DFT results

We ran HSE06 on a H–Ga defect pair (H(i)–Ga(Al)) in AlN and found that its total spin moment for q = +1 is 0 μB and its total spin moment for q = -1 is 0 μB.
We ran r2SCAN on hexagonal ZnSe and found that its formation energy from the elements is -0.85 eV/atom. In experiments on ZnSe (F-43m), the formation enthalpy is -159.1 kJ/mol (298 K).